DFT results

am-InGaZnO₄, H atom (neighbours In at 1.89 Å (which has 5 O), In at 2.01 Å (4 O); nearest O at 2.58 and 2.60 Å) at an O vacancy holding two H (charge 0; as two H on metals; the missing O was bonded to 3 In and 1 Zn; nearest metals Zn at 1.9 Å, In at 2.2 Å, In at 2.2 Å, In at 2.3 Å and Zn at 3.0 Å)
functional: LAK on r²SCAN geometries
remark: such values missed their lab check, which had only other elements; a learned potential made the glass
C_Q(²H): 0.055 MHz
quadrupolar asymmetry parameter ηQ: 0.17